Computed values

r2SCAN+rVV10 gives a surface Mo atom (bonded to 10 Mo, and to Cl of the adsorbate; 0.1 Å above the adsorbate-free surface's top heavy atom; one of 3 alike) beside intact adsorbed SiCl4 on pristine molybdenum (110) substrate (θ = 0.89 nm⁻²) (remark: at best metastable, as a reacted form is lower) a minimum Mo–Mo bond length of 2.68 angstrom, a longest Mo–Mo bond length of 3.18 angstrom and a bond length between surface Mo and adsorbate Cl of 2.75 angstrom.